DFT results

With r2SCAN with HSE06 band edges, we obtain for the point defect Sb_Se in enargite-type copper selenophosphate (Wyckoff site 4b, x = 0.24, y = 0.66, z = 0.62) a unpaired electrons (charge 0) of 1 and a unpaired electrons (charge -1) of 0.00.